ThCr2Si2-type Co$_{2}$ScSi$_{2}$ | r2SCAN meta-GGA | shear modulus: 105.5 GPa | Young's modulus: 263 GPa
1T-LiTiS2 (space group P-3m1) | DFT (PBE) | shear modulus: 48 GPa | Young's modulus: 116 GPa
AsGdOZn (space group #129) | r2SCAN meta-GGA | shear modulus: 41 GPa | Young's modulus: 105 GPa
CaAl2O4 (space group P2/m) | r2SCAN meta-GGA | shear modulus: 101 GPa | Young's modulus: 250 GPa
BaK$_{2}$O$_{5}$W (space group #44) | r2SCAN meta-GGA | shear modulus: 31.1 GPa | Young's modulus: 80 GPa
MgPd2 (space group Immm) | r2SCAN meta-GGA | shear modulus: 36 GPa | Young's modulus: 98 GPa
Ag$_{2}$AlS$_{4}$Tl (space group #82) | r²SCAN+rVV10 | shear modulus: 14 GPa | Young's modulus: 40 GPa
Ti3Ga (space group Pm-3m) | r2SCAN meta-GGA | shear modulus: 72 GPa | Young's modulus: 180 GPa